Relaxed structures from a DFT study of MgCp2 adsorbed on fluorinated anatase TiO2(101), with 5.2 terminal F and 5.2 bridging F per nm²

They can include metastable forms and reference structures, such as a clean host or a free molecule. Learned potentials proposed many of the starting structures, and made any amorphous part.

A slab (C10F24H10MgO84Ti48), relaxed in r2SCAN+rVV10 with the first 42 atoms held:
177
Lattice="11.3252 0 0 0 10.2475 0 0 0 36" pbc="T T F"
F 3.767 3.546 5.002
F 7.538 3.544 5.002
F 11.314 3.545 5
F 1.879 8.669 5.002
F 5.65 8.667 5.001
F 9.429 8.669 5.001
F 3.764 1.224 6.089
F 7.542 1.224 6.09
F 11.317 1.224 6.089
F 1.877 6.347 6.089
F 5.652 6.347 6.089
F 9.429 6.348 6.089
Ti 3.766 3.128 6.697
Ti 7.542 3.128 6.697
Ti 11.317 3.127 6.695
Ti 1.878 8.25 6.697
Ti 5.652 8.25 6.696
Ti 9.428 8.251 6.696
O 1.878 3.411 6.979
O 5.653 3.412 6.982
O 9.428 3.411 6.98
O 3.765 8.535 6.982
O 7.541 8.535 6.98
O 11.316 8.536 6.98
O 3.765 4.921 7.495
O 7.541 4.921 7.494
O 11.316 4.92 7.494
O 1.878 10.044 7.495
O 5.653 10.044 7.493
O 9.428 10.045 7.494
Ti 3.766 0.142 7.724
Ti 7.541 0.141 7.724
Ti 11.317 0.142 7.724
Ti 1.879 5.265 7.725
Ti 5.654 5.265 7.725
Ti 9.43 5.266 7.725
O 3.767 1.957 8.402
O 7.542 1.957 8.403
O 11.316 1.958 8.403
O 1.879 7.081 8.402
O 5.655 7.081 8.403
O 9.43 7.081 8.403
O 1.881 4.923 9.573
O 5.652 4.923 9.574
O 9.429 4.924 9.569
O 3.767 10.048 9.575
O 7.54 10.046 9.573
O 11.317 10.047 9.572
Ti 3.767 1.673 10.266
Ti 7.538 1.679 10.266
Ti 11.32 1.68 10.266
Ti 1.881 6.801 10.266
Ti 5.652 6.801 10.267
Ti 9.429 6.805 10.265
O 1.881 2.024 10.464
O 5.652 2.024 10.464
O 9.429 2.021 10.464
O 3.767 7.149 10.462
O 7.541 7.15 10.462
O 11.318 7.15 10.461
O 3.767 3.504 11.048
O 7.539 3.505 11.039
O 11.319 3.505 11.039
O 1.88 8.628 11.047
O 5.654 8.628 11.048
O 9.43 8.63 11.045
Ti 1.882 3.86 11.214
Ti 5.652 3.86 11.215
Ti 9.429 3.854 11.201
Ti 3.767 8.982 11.219
Ti 7.54 8.983 11.204
Ti 11.319 8.984 11.203
O 0 0.59 11.913
O 3.767 0.588 11.919
O 7.534 0.589 11.914
O 1.884 5.713 11.913
O 5.651 5.713 11.913
O 9.43 5.716 11.904
O 1.88 3.555 13.115
O 5.654 3.555 13.116
O 9.429 3.552 13.091
O 3.768 8.674 13.118
O 7.542 8.674 13.11
O 11.318 8.675 13.108
Ti 3.767 0.278 13.78
Ti 7.537 0.292 13.775
Ti 11.323 0.293 13.775
Ti 1.885 5.41 13.776
Ti 5.651 5.41 13.777
Ti 9.43 5.416 13.76
O 1.883 0.64 13.988
O 5.652 0.639 13.988
O 9.43 0.641 13.96
O 3.768 5.766 13.977
O 7.542 5.772 13.963
O 11.319 5.772 13.962
O 3.767 2.119 14.569
O 7.538 2.116 14.563
O 11.322 2.117 14.563
O 1.883 7.241 14.572
O 5.653 7.241 14.573
O 9.43 7.236 14.583
Ti 1.885 2.47 14.739
Ti 5.649 2.47 14.74
Ti 9.429 2.461 14.707
Ti 3.768 7.586 14.75
Ti 7.541 7.593 14.706
Ti 11.321 7.594 14.702
O 9.43 4.342 15.405
O 7.553 9.468 15.446
O 11.305 9.47 15.444
O 1.886 4.359 15.454
O 5.651 4.359 15.454
O 3.767 9.464 15.456
O 1.895 2.204 16.644
O 5.64 2.204 16.645
O 9.43 2.194 16.605
O 0.03 7.309 16.631
O 7.507 7.308 16.636
O 3.769 7.303 16.662
Ti 9.431 4.054 17.22
Ti 1.889 4.024 17.27
Ti 5.649 4.024 17.271
Ti 3.767 9.136 17.273
Ti 0.002 9.179 17.262
Ti 7.53 9.176 17.264
O 0 4.388 17.495
O 3.769 4.401 17.532
O 7.538 4.39 17.496
O 1.886 9.5 17.522
O 5.648 9.5 17.522
O 9.429 9.479 17.55
O 9.432 5.917 17.873
O 7.54 0.76 18.018
O 11.319 0.761 18.015
O 3.767 0.755 18.09
O 1.86 5.867 18.161
O 5.679 5.865 18.168
Ti 7.552 6.201 18.214
Ti 11.314 6.203 18.204
Ti 1.889 1.045 18.326
Ti 5.645 1.046 18.328
Ti 9.428 1.065 18.254
Ti 3.77 6.172 18.371
F 1.863 2.944 18.947
F 5.674 2.944 18.947
F 9.425 2.991 18.878
F 0.029 8.066 18.926
F 7.5 8.063 18.931
F 3.767 8.071 18.961
F 1.82 0.624 20.035
F 5.71 0.625 20.037
F 9.433 0.75 19.996
F 7.975 5.772 20.012
F 10.908 5.777 20.007
F 3.765 5.756 20.084
H 9.377 8.704 20.395
H 10.788 2.972 20.97
H 8.091 2.988 21.051
Mg 9.455 5.789 21.389
C 9.428 8.231 21.36
C 10.187 3.445 21.731
H 0.304 8.104 21.711
C 8.742 3.453 21.775
H 7.278 7.962 21.877
C 8.315 7.844 22.149
C 10.627 7.924 22.069
C 10.663 4.136 22.84
C 8.347 4.144 22.914
H 0.373 4.298 23.099
H 7.334 4.313 23.244
C 8.812 7.329 23.348
C 10.264 7.379 23.293
C 9.533 4.562 23.601
H 10.931 7.077 24.085
H 8.226 7.01 24.197
H 9.568 5.006 24.583

A slab (C10F24H10MgO84Ti48), relaxed in r2SCAN+rVV10 with the first 42 atoms held:
177
Lattice="11.3252 0 0 0 10.2475 0 0 0 36" pbc="T T F"
F 3.767 3.546 5.002
F 7.538 3.544 5.002
F 11.314 3.545 5
F 1.879 8.669 5.002
F 5.65 8.667 5.001
F 9.429 8.669 5.001
F 3.764 1.224 6.089
F 7.542 1.224 6.09
F 11.317 1.224 6.089
F 1.877 6.347 6.089
F 5.652 6.347 6.089
F 9.429 6.348 6.089
Ti 3.766 3.128 6.697
Ti 7.542 3.128 6.697
Ti 11.317 3.127 6.695
Ti 1.878 8.25 6.697
Ti 5.652 8.25 6.696
Ti 9.428 8.251 6.696
O 1.878 3.411 6.979
O 5.653 3.412 6.982
O 9.428 3.411 6.98
O 3.765 8.535 6.982
O 7.541 8.535 6.98
O 11.316 8.536 6.98
O 3.765 4.921 7.495
O 7.541 4.921 7.494
O 11.316 4.92 7.494
O 1.878 10.044 7.495
O 5.653 10.044 7.493
O 9.428 10.045 7.494
Ti 3.766 0.142 7.724
Ti 7.541 0.141 7.724
Ti 11.317 0.142 7.724
Ti 1.879 5.265 7.725
Ti 5.654 5.265 7.725
Ti 9.43 5.266 7.725
O 3.767 1.957 8.402
O 7.542 1.957 8.403
O 11.316 1.958 8.403
O 1.879 7.081 8.402
O 5.655 7.081 8.403
O 9.43 7.081 8.403
O 1.878 4.924 9.575
O 5.653 4.923 9.572
O 9.43 4.923 9.573
O 3.765 10.047 9.573
O 7.54 10.047 9.57
O 11.318 10.047 9.573
Ti 3.764 1.676 10.266
Ti 7.541 1.68 10.264
Ti 11.318 1.676 10.266
Ti 1.879 6.798 10.266
Ti 5.651 6.804 10.267
Ti 9.432 6.804 10.267
O 1.879 2.025 10.463
O 5.653 2.025 10.462
O 9.43 2.025 10.462
O 3.764 7.148 10.463
O 7.542 7.146 10.463
O 11.318 7.148 10.464
O 3.765 3.504 11.046
O 7.541 3.506 11.044
O 11.317 3.504 11.047
O 1.879 8.628 11.048
O 5.652 8.629 11.041
O 9.431 8.629 11.041
Ti 1.879 3.857 11.218
Ti 5.652 3.859 11.201
Ti 9.43 3.859 11.202
Ti 3.764 8.984 11.214
Ti 7.541 8.978 11.204
Ti 11.319 8.984 11.214
O 3.762 0.589 11.914
O 7.542 0.591 11.907
O 11.32 0.589 11.914
O 1.879 5.712 11.918
O 5.647 5.713 11.913
O 9.435 5.713 11.914
O 1.879 3.551 13.117
O 5.654 3.551 13.106
O 9.429 3.551 13.107
O 3.766 8.678 13.116
O 7.542 8.674 13.096
O 11.317 8.677 13.116
Ti 3.761 0.284 13.777
Ti 7.541 0.289 13.763
Ti 11.321 0.284 13.777
Ti 1.879 5.402 13.779
Ti 5.65 5.418 13.774
Ti 9.434 5.418 13.775
O 1.879 0.641 13.978
O 5.653 0.646 13.963
O 9.43 0.646 13.965
O 3.764 5.764 13.985
O 7.542 5.766 13.963
O 11.319 5.764 13.985
O 3.764 2.117 14.572
O 7.542 2.113 14.579
O 11.318 2.117 14.571
O 1.879 7.242 14.571
O 5.65 7.24 14.567
O 9.433 7.24 14.568
Ti 1.878 2.462 14.747
Ti 5.651 2.47 14.697
Ti 9.431 2.47 14.698
Ti 3.761 7.593 14.739
Ti 7.542 7.584 14.716
Ti 11.322 7.592 14.74
O 5.664 4.345 15.44
O 9.42 4.345 15.443
O 7.54 9.466 15.415
O 1.878 4.342 15.454
O 3.762 9.48 15.454
O 11.322 9.48 15.454
O 5.625 2.184 16.628
O 9.46 2.183 16.631
O 0.006 7.324 16.645
O 3.751 7.324 16.645
O 7.541 7.317 16.616
O 1.877 2.181 16.659
Ti 7.54 9.167 17.228
Ti 1.879 4.012 17.27
Ti 5.646 4.059 17.259
Ti 9.44 4.057 17.262
Ti 0.001 9.142 17.27
Ti 3.757 9.141 17.27
O 3.761 4.378 17.516
O 7.543 4.359 17.543
O 11.323 4.378 17.521
O 1.879 9.519 17.532
O 5.647 9.509 17.498
O 9.435 9.51 17.494
O 7.541 0.784 17.903
O 5.654 5.884 18.018
O 9.429 5.882 18.029
O 1.88 5.878 18.095
O 3.784 0.743 18.151
O 11.298 0.741 18.154
Ti 5.652 1.081 18.193
Ti 9.428 1.077 18.194
Ti 0.002 6.168 18.333
Ti 3.757 6.166 18.328
Ti 7.542 6.181 18.278
Ti 1.878 1.048 18.367
F 5.618 2.947 18.919
F 9.464 2.941 18.923
F 3.783 8.062 18.949
F 7.546 8.105 18.901
F 11.299 8.066 18.948
F 1.882 2.947 18.957
F 6.025 0.67 20.013
F 9.048 0.662 20.015
F 3.833 5.734 20.036
F 11.267 5.748 20.04
F 7.527 5.83 20.01
F 1.879 0.632 20.078
H 7.679 3.19 20.391
H 6.149 8.075 21.15
Mg 7.532 0.556 21.289
H 8.836 8.009 21.253
C 7.439 2.988 21.423
H 5.297 3.642 21.545
C 6.764 8.616 21.854
C 8.197 8.576 21.912
C 6.175 3.278 22.06
H 9.382 2.386 22.285
C 8.321 2.562 22.404
C 6.301 9.47 22.873
C 8.607 9.383 22.974
H 5.269 9.692 23.097
H 9.624 9.55 23.296
C 6.298 3.033 23.426
C 7.429 9.924 23.596
C 7.602 2.595 23.668
H 5.521 3.152 24.165
H 7.401 0.222 24.523
H 8.044 2.391 24.632

A slab (C10F24H10MgO84Ti48), relaxed in r2SCAN+rVV10 with the first 42 atoms held:
177
Lattice="11.3252 0 0 0 10.2475 0 0 0 36" pbc="T T F"
F 3.767 3.546 5.002
F 7.538 3.544 5.002
F 11.314 3.545 5
F 1.879 8.669 5.002
F 5.65 8.667 5.001
F 9.429 8.669 5.001
F 3.764 1.224 6.089
F 7.542 1.224 6.09
F 11.317 1.224 6.089
F 1.877 6.347 6.089
F 5.652 6.347 6.089
F 9.429 6.348 6.089
Ti 3.766 3.128 6.697
Ti 7.542 3.128 6.697
Ti 11.317 3.127 6.695
Ti 1.878 8.25 6.697
Ti 5.652 8.25 6.696
Ti 9.428 8.251 6.696
O 1.878 3.411 6.979
O 5.653 3.412 6.982
O 9.428 3.411 6.98
O 3.765 8.535 6.982
O 7.541 8.535 6.98
O 11.316 8.536 6.98
O 3.765 4.921 7.495
O 7.541 4.921 7.494
O 11.316 4.92 7.494
O 1.878 10.044 7.495
O 5.653 10.044 7.493
O 9.428 10.045 7.494
Ti 3.766 0.142 7.724
Ti 7.541 0.141 7.724
Ti 11.317 0.142 7.724
Ti 1.879 5.265 7.725
Ti 5.654 5.265 7.725
Ti 9.43 5.266 7.725
O 3.767 1.957 8.402
O 7.542 1.957 8.403
O 11.316 1.958 8.403
O 1.879 7.081 8.402
O 5.655 7.081 8.403
O 9.43 7.081 8.403
O 1.879 4.923 9.572
O 5.653 4.924 9.575
O 9.428 4.923 9.572
O 3.768 10.047 9.574
O 7.539 10.046 9.574
O 11.316 10.047 9.57
Ti 3.768 1.676 10.266
Ti 7.539 1.676 10.266
Ti 11.316 1.68 10.264
Ti 1.882 6.805 10.267
Ti 5.654 6.798 10.266
Ti 9.426 6.805 10.268
O 1.879 2.025 10.461
O 5.653 2.025 10.463
O 9.427 2.025 10.462
O 3.768 7.149 10.463
O 7.54 7.148 10.464
O 11.317 7.147 10.463
O 3.767 3.504 11.047
O 7.54 3.504 11.047
O 11.316 3.506 11.043
O 1.881 8.629 11.042
O 5.654 8.628 11.049
O 9.427 8.629 11.042
Ti 1.88 3.859 11.201
Ti 5.653 3.858 11.218
Ti 9.427 3.86 11.2
Ti 3.769 8.984 11.215
Ti 7.538 8.984 11.214
Ti 11.317 8.979 11.204
O 3.77 0.589 11.914
O 7.536 0.589 11.914
O 11.316 0.592 11.907
O 1.886 5.714 11.913
O 5.654 5.712 11.919
O 9.423 5.714 11.913
O 1.877 3.55 13.106
O 5.652 3.551 13.118
O 9.428 3.552 13.105
O 3.767 8.678 13.117
O 7.541 8.678 13.117
O 11.316 8.675 13.097
Ti 3.77 0.284 13.778
Ti 7.535 0.285 13.777
Ti 11.315 0.29 13.763
Ti 1.884 5.418 13.773
Ti 5.654 5.402 13.779
Ti 9.424 5.42 13.774
O 1.879 0.647 13.964
O 5.653 0.64 13.979
O 9.427 0.647 13.963
O 3.769 5.766 13.985
O 7.538 5.767 13.984
O 11.317 5.766 13.963
O 3.768 2.117 14.572
O 7.538 2.117 14.57
O 11.315 2.113 14.582
O 1.883 7.239 14.567
O 5.654 7.243 14.574
O 9.425 7.24 14.569
Ti 1.881 2.47 14.697
Ti 5.653 2.463 14.747
Ti 9.425 2.471 14.694
Ti 3.772 7.594 14.741
Ti 7.535 7.594 14.74
Ti 11.317 7.584 14.715
O 1.876 4.344 15.44
O 9.434 4.345 15.439
O 11.316 9.467 15.416
O 5.656 4.342 15.456
O 3.767 9.482 15.457
O 7.536 9.482 15.456
O 1.912 2.182 16.632
O 9.39 2.185 16.627
O 3.78 7.326 16.648
O 7.526 7.326 16.648
O 11.319 7.317 16.615
O 5.651 2.18 16.661
Ti 11.315 9.167 17.228
Ti 5.654 4.01 17.271
Ti 1.891 4.057 17.258
Ti 9.422 4.061 17.258
Ti 3.772 9.144 17.272
Ti 7.53 9.146 17.271
O 3.774 4.377 17.521
O 7.537 4.375 17.526
O 11.319 4.367 17.52
O 1.882 9.511 17.504
O 5.651 9.521 17.533
O 9.422 9.51 17.499
O 11.313 0.786 17.899
O 1.882 5.881 18.028
O 9.429 5.885 18.018
O 5.655 5.878 18.095
O 3.743 0.743 18.164
O 7.558 0.744 18.155
Ti 1.873 1.083 18.2
Ti 9.428 1.085 18.187
Ti 3.778 6.168 18.333
Ti 7.531 6.168 18.326
Ti 11.319 6.176 18.271
Ti 5.65 1.048 18.37
F 1.897 2.948 18.922
F 9.429 2.95 18.919
F 11.317 8.097 18.901
F 5.654 2.946 18.96
F 3.75 8.065 18.951
F 7.561 8.069 18.951
F 1.476 0.676 20.023
F 9.796 0.675 20.015
F 3.716 5.741 20.04
F 7.609 5.755 20.039
F 11.307 5.806 20.002
F 5.655 0.629 20.081
H 9.633 8.054 20.848
H 0.847 3.712 21.023
H 0.93 8.545 21.116
Mg 11.28 0.765 21.296
H 9.548 3.333 21.462
C 10.119 8.435 21.734
C 0.428 3.078 21.789
C 0.162 8.775 21.84
C 10.347 2.882 22.033
C 1.141 2.335 22.73
H 2.216 2.289 22.827
C 9.489 8.644 22.997
C 10.206 2.018 23.119
H 8.438 8.499 23.196
C 0.379 9.166 23.184
C 0.191 1.684 23.581
H 9.279 1.68 23.555
H 1.345 9.334 23.638
C 10.443 9.082 23.885
H 0.422 1.181 24.505
H 10.29 9.346 24.921

A slab (C10F24H10MgO84Ti48), relaxed in r2SCAN+rVV10 with the first 42 atoms held:
177
Lattice="11.3252 0 0 0 10.2475 0 0 0 36" pbc="T T F"
F 3.767 3.546 5.002
F 7.538 3.544 5.002
F 11.314 3.545 5
F 1.879 8.669 5.002
F 5.65 8.667 5.001
F 9.429 8.669 5.001
F 3.764 1.224 6.089
F 7.542 1.224 6.09
F 11.317 1.224 6.089
F 1.877 6.347 6.089
F 5.652 6.347 6.089
F 9.429 6.348 6.089
Ti 3.766 3.128 6.697
Ti 7.542 3.128 6.697
Ti 11.317 3.127 6.695
Ti 1.878 8.25 6.697
Ti 5.652 8.25 6.696
Ti 9.428 8.251 6.696
O 1.878 3.411 6.979
O 5.653 3.412 6.982
O 9.428 3.411 6.98
O 3.765 8.535 6.982
O 7.541 8.535 6.98
O 11.316 8.536 6.98
O 3.765 4.921 7.495
O 7.541 4.921 7.494
O 11.316 4.92 7.494
O 1.878 10.044 7.495
O 5.653 10.044 7.493
O 9.428 10.045 7.494
Ti 3.766 0.142 7.724
Ti 7.541 0.141 7.724
Ti 11.317 0.142 7.724
Ti 1.879 5.265 7.725
Ti 5.654 5.265 7.725
Ti 9.43 5.266 7.725
O 3.767 1.957 8.402
O 7.542 1.957 8.403
O 11.316 1.958 8.403
O 1.879 7.081 8.402
O 5.655 7.081 8.403
O 9.43 7.081 8.403
O 1.878 4.924 9.57
O 5.653 4.924 9.57
O 9.429 4.924 9.57
O 3.766 10.048 9.57
O 7.54 10.048 9.569
O 11.316 10.049 9.569
Ti 3.766 1.677 10.265
Ti 7.541 1.678 10.264
Ti 11.316 1.678 10.265
Ti 1.878 6.801 10.265
Ti 5.654 6.801 10.265
Ti 9.429 6.801 10.266
O 1.879 2.022 10.465
O 5.653 2.022 10.466
O 9.429 2.022 10.466
O 3.766 7.146 10.465
O 7.541 7.146 10.466
O 11.316 7.146 10.466
O 3.766 3.508 11.033
O 7.541 3.508 11.033
O 11.316 3.508 11.033
O 1.879 8.631 11.032
O 5.653 8.631 11.033
O 9.429 8.631 11.033
Ti 1.878 3.857 11.218
Ti 5.654 3.857 11.218
Ti 9.429 3.856 11.219
Ti 3.766 8.98 11.217
Ti 7.541 8.98 11.217
Ti 11.316 8.981 11.217
O 3.766 0.59 11.909
O 7.541 0.59 11.908
O 11.317 0.59 11.908
O 1.879 5.714 11.909
O 5.654 5.713 11.909
O 9.429 5.714 11.909
O 1.879 3.556 13.102
O 5.653 3.556 13.102
O 9.428 3.556 13.1
O 3.766 8.679 13.101
O 7.54 8.68 13.1
O 11.317 8.68 13.1
Ti 3.766 0.289 13.773
Ti 7.541 0.289 13.773
Ti 11.316 0.289 13.773
Ti 1.879 5.412 13.775
Ti 5.653 5.412 13.775
Ti 9.428 5.411 13.774
O 1.879 0.641 13.975
O 5.653 0.641 13.974
O 9.428 0.64 13.974
O 3.766 5.764 13.975
O 7.54 5.763 13.976
O 11.316 5.763 13.976
O 7.54 2.122 14.549
O 11.316 2.122 14.549
O 9.428 7.246 14.547
O 3.766 2.121 14.551
O 1.879 7.245 14.55
O 5.653 7.245 14.55
Ti 1.878 2.464 14.742
Ti 5.653 2.464 14.742
Ti 9.428 2.462 14.743
Ti 3.766 7.588 14.74
Ti 7.541 7.587 14.74
Ti 11.316 7.587 14.74
O 5.649 4.35 15.436
O 9.428 4.349 15.434
O 1.882 4.35 15.436
O 3.766 9.474 15.434
O 7.54 9.476 15.433
O 11.317 9.476 15.433
O 1.877 2.194 16.62
O 5.655 2.194 16.62
O 9.428 2.192 16.618
O 3.766 7.319 16.623
O 7.542 7.319 16.616
O 11.315 7.319 16.615
Ti 1.877 4.034 17.262
Ti 5.654 4.034 17.262
Ti 9.428 4.028 17.259
Ti 3.766 9.165 17.259
Ti 7.543 9.16 17.257
Ti 11.313 9.16 17.257
O 3.766 4.372 17.522
O 7.54 4.369 17.511
O 11.316 4.369 17.51
O 1.877 9.494 17.518
O 5.654 9.494 17.518
O 9.428 9.497 17.512
O 3.766 0.761 18.029
O 7.54 0.758 18.043
O 11.316 0.758 18.042
O 1.878 5.883 18.037
O 5.653 5.883 18.037
O 9.428 5.88 18.033
Ti 1.876 1.043 18.313
Ti 5.655 1.043 18.313
Ti 9.428 1.04 18.327
Ti 3.766 6.169 18.303
Ti 7.545 6.163 18.311
Ti 11.312 6.163 18.31
F 1.877 2.945 18.92
F 5.654 2.945 18.92
F 9.428 2.942 18.918
F 3.765 8.08 18.92
F 7.545 8.067 18.913
F 11.31 8.067 18.912
F 1.895 0.622 20.022
F 5.636 0.623 20.022
F 9.429 0.619 20.027
F 7.535 5.744 20.015
F 11.321 5.744 20.014
F 3.766 5.788 20.029
H 1.605 8.217 20.72
H 5.916 8.215 20.723
C 1.7 8.083 21.786
C 5.82 8.082 21.789
H 1.639 5.859 22.023
H 5.881 5.858 22.027
C 1.717 6.833 22.481
C 5.802 6.832 22.485
H 1.783 10.174 22.527
H 5.735 10.173 22.53
C 1.789 9.116 22.74
C 5.729 9.115 22.743
Mg 3.759 7.88 22.811
C 1.821 7.106 23.863
C 5.694 7.105 23.867
C 1.861 8.513 24.03
C 5.654 8.513 24.033
H 1.849 6.371 24.655
H 5.665 6.371 24.659
H 1.921 9.04 24.972
H 5.592 9.04 24.974

A slab (C10F24H10MgO84Ti48), relaxed in r2SCAN+rVV10 with the first 42 atoms held:
177
Lattice="11.3252 0 0 0 10.2475 0 0 0 36" pbc="T T F"
F 3.767 3.546 5.002
F 7.538 3.544 5.002
F 11.314 3.545 5
F 1.879 8.669 5.002
F 5.65 8.667 5.001
F 9.429 8.669 5.001
F 3.764 1.224 6.089
F 7.542 1.224 6.09
F 11.317 1.224 6.089
F 1.877 6.347 6.089
F 5.652 6.347 6.089
F 9.429 6.348 6.089
Ti 3.766 3.128 6.697
Ti 7.542 3.128 6.697
Ti 11.317 3.127 6.695
Ti 1.878 8.25 6.697
Ti 5.652 8.25 6.696
Ti 9.428 8.251 6.696
O 1.878 3.411 6.979
O 5.653 3.412 6.982
O 9.428 3.411 6.98
O 3.765 8.535 6.982
O 7.541 8.535 6.98
O 11.316 8.536 6.98
O 3.765 4.921 7.495
O 7.541 4.921 7.494
O 11.316 4.92 7.494
O 1.878 10.044 7.495
O 5.653 10.044 7.493
O 9.428 10.045 7.494
Ti 3.766 0.142 7.724
Ti 7.541 0.141 7.724
Ti 11.317 0.142 7.724
Ti 1.879 5.265 7.725
Ti 5.654 5.265 7.725
Ti 9.43 5.266 7.725
O 3.767 1.957 8.402
O 7.542 1.957 8.403
O 11.316 1.958 8.403
O 1.879 7.081 8.402
O 5.655 7.081 8.403
O 9.43 7.081 8.403
O 1.879 4.923 9.575
O 5.653 4.923 9.573
O 9.43 4.923 9.572
O 3.765 10.047 9.574
O 7.541 10.047 9.57
O 11.318 10.047 9.573
Ti 3.765 1.677 10.266
Ti 7.542 1.681 10.264
Ti 11.319 1.677 10.266
Ti 1.879 6.797 10.266
Ti 5.651 6.803 10.267
Ti 9.433 6.804 10.267
O 1.879 2.025 10.462
O 5.653 2.026 10.462
O 9.43 2.025 10.462
O 3.765 7.148 10.464
O 7.542 7.146 10.463
O 11.319 7.148 10.464
O 3.766 3.504 11.049
O 7.542 3.506 11.045
O 11.318 3.504 11.048
O 1.88 8.628 11.048
O 5.652 8.629 11.04
O 9.432 8.629 11.041
Ti 1.879 3.858 11.219
Ti 5.652 3.86 11.203
Ti 9.431 3.859 11.201
Ti 3.765 8.983 11.214
Ti 7.542 8.978 11.202
Ti 11.32 8.984 11.214
O 3.764 0.589 11.914
O 7.541 0.591 11.905
O 11.322 0.589 11.913
O 1.88 5.712 11.919
O 5.648 5.713 11.915
O 9.438 5.713 11.913
O 1.879 3.55 13.118
O 5.654 3.551 13.11
O 9.43 3.551 13.107
O 3.768 8.677 13.116
O 7.542 8.674 13.094
O 11.319 8.678 13.116
Ti 3.763 0.284 13.777
Ti 7.542 0.291 13.761
Ti 11.323 0.285 13.777
Ti 1.881 5.401 13.78
Ti 5.65 5.416 13.776
Ti 9.436 5.418 13.774
O 1.88 0.641 13.977
O 5.654 0.646 13.965
O 9.431 0.648 13.961
O 3.766 5.763 13.987
O 7.543 5.765 13.962
O 11.321 5.763 13.987
O 3.766 2.116 14.573
O 7.542 2.112 14.582
O 11.32 2.117 14.574
O 1.88 7.242 14.571
O 5.651 7.239 14.568
O 9.435 7.239 14.565
Ti 1.881 2.462 14.748
Ti 5.653 2.469 14.701
Ti 9.434 2.47 14.696
Ti 3.762 7.593 14.739
Ti 7.543 7.584 14.709
Ti 11.324 7.593 14.738
O 5.666 4.344 15.448
O 9.42 4.345 15.441
O 7.547 9.466 15.409
O 1.885 4.34 15.457
O 3.759 9.48 15.454
O 11.321 9.481 15.455
O 5.619 2.181 16.635
O 9.461 2.184 16.629
O 0.01 7.325 16.646
O 3.753 7.325 16.646
O 7.545 7.317 16.611
O 1.882 2.179 16.662
Ti 7.544 9.173 17.222
Ti 1.882 4.009 17.272
Ti 5.645 4.05 17.265
Ti 9.441 4.06 17.259
Ti 0.001 9.143 17.271
Ti 3.758 9.143 17.27
O 0.001 4.378 17.516
O 3.764 4.372 17.529
O 7.543 4.357 17.547
O 1.88 9.521 17.533
O 5.649 9.513 17.485
O 9.437 9.51 17.5
O 7.545 0.787 17.891
O 5.655 5.881 18.023
O 9.432 5.885 18.016
O 1.882 5.877 18.094
O 3.788 0.739 18.165
O 11.298 0.742 18.158
Ti 5.659 1.072 18.201
Ti 9.43 1.085 18.194
Ti 0.005 6.167 18.326
Ti 3.759 6.168 18.33
Ti 7.541 6.186 18.26
Ti 1.88 1.047 18.37
F 5.632 2.93 18.935
F 9.473 2.948 18.92
F 3.79 8.068 18.948
F 7.525 8.113 18.89
F 1.876 2.946 18.961
F 11.3 8.064 18.95
F 6.06 0.618 20.009
F 9.038 0.679 20.017
F 11.255 5.739 20.035
F 3.824 5.753 20.041
F 7.555 5.858 20.001
F 1.878 0.632 20.083
H 7.506 3.493 20.412
H 8.899 8.069 20.984
H 6.214 8.043 21.208
Mg 7.562 0.58 21.319
C 7.667 3.078 21.394
H 9.879 3.333 21.657
C 8.331 8.572 21.751
C 6.892 8.552 21.876
H 5.615 2.546 22.038
C 8.936 3.021 22.081
C 6.678 2.56 22.233
C 8.854 9.337 22.794
C 6.547 9.288 23.003
H 9.899 9.53 22.982
C 8.722 2.494 23.333
H 5.55 9.451 23.383
C 7.319 2.201 23.456
C 7.764 9.769 23.601
H 9.466 2.304 24.091
H 6.803 1.927 24.363
H 7.853 10.209 24.579
